DFT results

HSEsol gives the Hf-Ta-W-Mo compound HfTaWMo [Pmmm] (constrained to the TiTaWMo lattice) (remark: without LO-TO splitting) a highest phonon wavenumber at q = 0 (without LO–TO splitting) of 236 cm^-1.
HISS predicts that CrZnAl2 [I-4m2] (remark: doubtful: a missing or small moment may come from starting with too little spin, or none) has an elastic stiffness coefficient c33 of 282.9 GPa and an elastic stiffness coefficient c44 of 120.0 GPa.
DFT (PBEsol) gives Ba2NiCd [R3m] (remark: without LO-TO splitting) a highest phonon wavenumber at q = 0 (without LO–TO splitting) of 160 cm^-1.
r2SCAN+rVV10 predicts that titanium tungsten chromium carbide (TiWCrC3) [P3m1] has a V/N of 9.8 A^3/atom.
DFT (PBEsol) gives the Cu-Al compound CuAl [Cmme] (constrained to the AgAl lattice) a calculated band gap of 0.00 eV. In experiments on unstrained CuAl (body-centered orthorhombic), the band gap is 0 eV (metallic, no gap).
DFT (r2SCAN) gives yttrium zinc silicide (Y4ZnSi3) [P4/mmm] a ΔHf of -0.49 eV per atom.
DFT (PBEsol) gives delafossite YCuO2 [R-3m] (uniaxial strain ε = +2% along [11-20]) (remark: without LO-TO splitting) a highest phonon wavenumber at q = 0 (without LO–TO splitting) of 674 cm^-1.
DFT (r2SCAN) predicts that sodium lead mercury chloride (Na2PbHgCl6) [R3] has a hole eff. mass (directional harmonic avg.) of 1.431 m_0 and a highest zone-center phonon frequency of the computed cell of 239.7 cm^-1.
DFT (PBEsol) gives cesium dichloroiodide [R-3m] an orientationally averaged electronic relative permittivity εr,∞ of 3.538, a long-wavelength index of refraction (isotropic average) of 1.881 and a signed birefringence (nε − nω) of 0.472. As measured, it has a refractive index of 2.15 (at 589 nm, along c).
GFN1-xTB (tight binding) predicts that 3R-MoSSe [R3m] (-1.5% biaxial strain in the (0001) plane) (remark: doubtful: it relaxed to a cell whose proportions differ from the given one's by over 8%) has a V/N of 18.3 A^3/atom.
DFT (r2SCAN) gives Zn2ZrO4 [C2/m] a hole eff. mass (directional harmonic avg.) of 1.197 m_0.
SevenNet-l3i5+D3(BJ) (machine-learned potential) gives zinc tin sulfide (Zn2SnS4) [I-4] a lowest Γ-point phonon frequency excluding acoustic modes (imaginary reported as negative) of 89.62 cm^-1.